crystal  system  theory  remark  Fermi contact coupling A_iso of ¹⁷O [MHz]  ¹⁷O hyperfine principal value (smallest in magnitude) [MHz]  ¹⁷O hyperfine tensor eigenvalue of second-largest magnitude [MHz]  largest-magnitude principal value of the ¹⁷O hyperfine tensor [MHz]
a-InGaZnO4 obtained at a quenching rate of 270 K ps⁻¹  O atom (neighbours Zn at 1.90 Å (which has 3 O), Zn at 2.03 Å (4 O), In at 2.15 Å (3 O), Zn at 2.19 Å (5 O); 2.53 Å from the defect) at an O vacancy (charge +1; the missing O was bonded to 1 In and 3 Zn; nearest metals In at 1.6 Å, Zn at 1.9 Å, Zn at 2.3 Å, Zn at 2.4 Å and Ga at 3.6 Å)  LAK on r2SCAN geometries  not checked against measurements; a learned potential made the glass; this form is never the stable one in HSE06  -45.1  -30.4  -30.6  -74.3